{"compound": "the reaction Mo((CH3)3CN)2Cl2* → Mo((CH3)3CN)Cl2* + (CH3)3CN* on Mo(110) precovered with 11.4 Si per nm²", "system": "1.75 nm² cell", "method": "optB88-vdW//rev-vdW-DF2", "remark": "the same calculation in rev-vdW-DF2 missed its lab check on clean surfaces' barriers; the barrier may be too high, as the path starts above the reactants' lowest state; the surface itself rearranges", "E_TS relative to the gas-phase reactant [eV]": -1.63}